We ran PBE on hexagonal W2Be3B in P6_3/mmc and found that its magnetization M is 0.00 μ_B/atom.
We ran r2SCAN on monoclinic Ti2Mn2BeZn in C2/m and found that its magnetization M is 0.59 μ_B/atom.
When monoclinic NbS4 in P2/m is calculated with r2SCAN+rVV10, the magnetization M is 0.00 μ_B/atom.
We ran r2SCAN on orthorhombic Ca5MgB2N6 in Pmm2 and found that its magnetization M is 0.00 μ_B/atom.
When Pb2ScOsO6 in C2/m is calculated with r2SCAN+rVV10, the magnetization M is 0.00 μ_B/atom.
We ran r2SCAN+rVV10 on MoRe2Se4 in P-1 and found that its magnetization M is 0.00 μ_B/atom.
We ran r2SCAN on triclinic BaBeSn2S6 in P1 and found that its magnetization M is 0.00 μ_B/atom.
When Sr3FeO5 in Immm is calculated with r2SCAN+U+rVV10, the magnetization M is 0.44 μ_B/atom.
We ran r2SCAN on trigonal GdYF6 in P-3 (remark: the magnetic order is undecided) and found that its magnetization M is 0.88 μ_B/atom.
We ran r2SCAN on tetragonal Pb3Tc4O12 in P4/mmm and found that its magnetization M is 0.00 μ_B/atom.
We ran r2SCAN on hexagonal RbLaEuF6 in P-62c (remark: the magnetic order is undecided) and found that its magnetization M is 0.78 μ_B/atom.
We ran r2SCAN+U on monoclinic MnVF5 in C2/c and found that its magnetization M is 1.00 μ_B/atom.
When triclinic ZnNiMn3O8 in P1 is calculated with PBE, the magnetization M is 0.54 μ_B/atom.
We ran r2SCAN on tetragonal Zr2BeSiSb2 in P-4m2 (remark: the magnetic order is undecided) and found that its magnetization M is 0.17 μ_B/atom.
We ran r2SCAN on monoclinic KSi2As2 in C2/m and found that its magnetization M is 0.00 μ_B/atom.
When rhombohedral Cs6OCl4 in R-3c is calculated with r2SCAN+rVV10, the magnetization M is 0.00 μ_B/atom.
We ran optB86b-vdW on trigonal Nb2Se3S in P3m1 and found that its magnetization M is 0.00 μ_B/atom.
We ran r2SCAN+rVV10 on Be3SbN3 in P-3 and found that its magnetization M is 0.00 μ_B/atom.
When tetragonal GdScBi in I4/mmm is calculated with PBE, the magnetization M is 2.79 μ_B/atom.
We ran r2SCAN on rhombohedral Ba3Dy4O9 in R-3c (remark: 4f moments left out) and found that its magnetization M is 0.00 μ_B/atom.
We ran r2SCAN on Cs4Cd2Br3Cl5 in Pm and found that its magnetization M is 0.00 μ_B/atom.
We ran optB86b-vdW on tetragonal TlS in I4/mcm and found that its magnetization M is 0.00 μ_B/atom.
When orthorhombic Rb2NaOsO6 in Fmm2 is calculated with r2SCAN, the magnetization M is 0.10 μ_B/atom.
When monoclinic Ni4MnO5 in C2/m is calculated with r2SCAN+U, the magnetization M is 0.00 μ_B/atom.
When orthorhombic Sr3Sn5 in Cmcm is calculated with r2SCAN, the magnetization M is 0.00 μ_B/atom.
When rhombohedral TlAcSe2 in R-3m is calculated with r2SCANh, the magnetization M is 0.00 μ_B/atom.
We ran PBE on trigonal Na2Al2Sb2O7 in P321 and found that its magnetization M is 0.00 μ_B/atom.
We ran r2SCAN+U on Tl2MoF6 in I4/mmm (remark: the magnetic order is undecided) and found that its magnetization M is 0.22 μ_B/atom.
When monoclinic Cs2CdCl4 in P2_1/m is calculated with PBE, the magnetization M is 0.00 μ_B/atom.
When Ta5WTe2 in P4mm is calculated with r2SCAN+rVV10, the magnetization M is 0.00 μ_B/atom.
We ran r2SCAN+rVV10 on rhombohedral AcOCl in R-3m and found that its magnetization M is 0.00 μ_B/atom.
When rhombohedral LiNiScAsO6 in R3 is calculated with r2SCAN+U (remark: the magnetic order is undecided), the magnetization M is 0.10 μ_B/atom.